Computed values

RPBE//rev-vdW-DF2 predicts that SiHN(CH$_{3}$)$_{2}$* → SiN(CH$_{3}$)$_{2}$* + H* on Mo(111) has an E$_{TS}$ − E$_{IS}$, with the adsorbed reactant as initial state of 0.18 eV.
RPBE//rev-vdW-DF2 predicts that SiCl(CH3)2* → SiClCH3* + CH3* on Ru(0001) has an E$_{TS}$ − E$_{IS}$, with the adsorbed reactant as initial state of 0.47 eV.
r2SCAN+rVV10//rev-vdW-DF2 gives HN(CH$_{3}$)$_{2}$* → CH$_{3}$NHCH$_{2}$* + H* on Rh(111) (remark: the same calculation in rev-vdW-DF2 missed its lab check; the slab's lower magnetic state isn't used) an E$_{TS}$ − E$_{IS}$, with the adsorbed reactant as initial state of 0.68 eV and a TS energy vs. gas-phase reactant of -0.93 eV.